[harmonic transition-state theory on RPBE//rev-vdW-DF2] bond scission of adsorbed Zn(C2H5)2Cl that gives Zn(C2H5)2* and Cl* on tungsten (110) (remark: a bond is so stretched that an adsorbate may be little more than its pieces; no saddle, as the path falls straight to the products): log10 k_f(200 °C) in s⁻¹ = 13.0, log10 k_f(300 °C) in s⁻¹ = 12.9, log10 k_f(400 °C) in s⁻¹ = 12.8
[DFT (r2SCAN)] an O vacancy in amorphous Sn-Zn oxide (Sn:Zn = 1:1), mean over sites (remark: a learned potential made the glass; not checked against measurements; the RPA puts such levels lower in energy; some of its traps are shallow in r2SCAN, and may ionise in a larger cell): (0/2+) thermodynamic transition level below the conduction band edge = -0.18 eV, thermodynamic transition level ε(+2/0) measured downwards from the CBM, after any downhill hop in each charge state = -0.41 eV, trap depth of ε(+2/0) below the CBM, no hop between the two charge states = -0.03 eV
[hybrid DFT (HSE06)] luzonite Ga3AlAs4 (P-43m), Cl on As's site, an ordered alloy: (0/2+) thermodynamic transition level above the valence band edge = 1.18 eV, (0/2+) thermodynamic transition level below the conduction band edge = 0.49 eV
[hybrid DFT (HSE06)] interstitial H near the interface of orthorhombic HfO2(100) on amorphous Al2O3, 6.3 Å into the orthorhombic HfO2 from interface 2, bonded to 1 O at charge +1, bonded to 2 Hf at charge -1 (remark: one site in one model; the H stays a proton, with its electrons on the stack's own atoms; its depth differs with its charge; this method missed its lab check): effective U for charge state 0 = -3.33 eV
[one-shot HSE06 on r2SCAN+rVV10 orbitals and geometries] free-standing (201) slab of antipolar orthorhombic (Pbca) Hf0.5Zr0.5O2 with 8 cation layers, Miller indices referred to a 10.0 × 5.2 × 5.1 Å cell, alternating Hf and Zr planes, 3 H2O adsorbed per 75 Å² cell on each surface (remark: the same calculation in r2SCAN+rVV10 missed its lab check): surface energy (mean of both faces, relative to the crystal and free H2O at 0 K) = 0.5 J/m^2, E_ads per H2O on the clean slab (negative if exothermic) = -1.645 eV
[PBE0-D3(BJ)//ωB97X-D3(BJ)] intermediate species in the vapor-phase ligand exchange of YCl3 with AlI3 producing YCl2I and AlClI2, singlet spin state, old bonds retained alongside the new (remark: not checked against measurements): 298 K enthalpy referenced to the isolated reactants = -160.2 kJ mol⁻¹
[harmonic transition-state theory on RPBE//rev-vdW-DF2] the reaction CH3CH(CH3)OH* → CH3C(CH3)OH* + H* on Ru(0001) precovered with 1.9 (MeCp) per nm², 1.59 nm² cell (remark: may be too fast, as any rise to the separated fragments isn't counted; the reactant is unbound in this method, so this means little): log10 k_f(200 °C) in s⁻¹ = 0.0, log10 k_f(300 °C) in s⁻¹ = 2.2, log10 k_f(400 °C) in s⁻¹ = 3.8
[DD-r2SCAN] wurtzite AlN (P63mc), Ge on Al's site next to a vacancy of N, net spin 1 μB at charge +1 and 0 μB at charge 0 (remark: such values missed their lab check): E_em^vert (e⁻ capture, initial q = +1) = 1.75 eV, vertical optical transition energy for electron ionization at q = 0 = 3.44 eV, E_em for hole capture at q = 0 (vertical, if radiative) = 3.20 eV, vertical excitation energy from the VBM to the defect level, initial charge state +1 = 4.90 eV
[hybrid DFT (HSE06)] SiO2-covered Si(110), O atom (bonded to 2 Si at 1.61 to 1.63 Å with an angle of 150°; 2.5 Å from the defect's centre; 0.2 Å into the amorphous SiO2 from the interface) at interstitial H (charge +1; 1.3 Å into the Si from the interface) in a stack (remark: one small model of the interface): ground-state IAO charge of O = -0.89 e
[RPBE on r2SCAN geometries] silver (Ag) (Fm-3m), substitutional Fe (FeAg) (remark: not checked against measurements): solution energy of Fe relative to bulk Fe = 1.30 eV
[r2SCAN+rVV10] W(CO)6 adsorbed on bare In0.5Ga0.5As(110), coverage 0.69 per nm², intact (remark: the alloy is an ordered stand-in): slab deformation energy = 0.00 eV, adsorbate preparation energy = 0.02 eV, interaction energy between the deformed adsorbate and the deformed surface = -0.61 eV, nonlocal dispersion component of E_ads = -0.37 eV
[DD-PBE0 on HSE06 geometries] HfO2 (Pca21), N on O's site next to N on O's site, charge +1, spin 1/2, on the O site with 3 Hf at a mean 2.10 Å and the O site with 3 Hf at a mean 2.10 Å, about C1 symmetry, nucleus: O with 4 Hf at 2.10 to 2.31 Å, 2.52 Å from the atom with the most spin (remark: the electron may be partly the host's own): isotropic part of the ¹⁷O hyperfine tensor = -3.98 MHz, ¹⁷O anisotropic hfi parameter (A∥ − a)/2 = -1.57 MHz, C_Q(¹⁷O) = -1.51 MHz, ∫(ρ↑ − ρ↓) dV over the atom's Voronoi cell = 0.007 electrons